- SbFeO2F2 (C2/c), As substituting for O, 1 in 12: r2SCAN+rVV10 (remark: doubtful: the moment doesn't fit the electron count, so bands are partly filled on this k-mesh) net spin moment of the cell 0.816 μB, largest spin moment on one atom 3.961 μB
- MnFe2Ge (F-43m), (110) surface plane, film thickness 4.0 Å: LDA calculated band gap 0.00 eV